Calculated properties

## tetragonal CuMg4Pd5 (space group No. 123)
r²SCAN results
DOS within ~0.4 eV of EF: 0.287 states/eV per atom

## hexagonal BiIn2Ni6Sb (space group No. 187), neutral missing nickel atom (next to 2 In, 6 Ni and 3 Sb), 30-site supercell
r²SCAN results
DOS within ~0.4 eV of EF: 0.577 states/eV per atom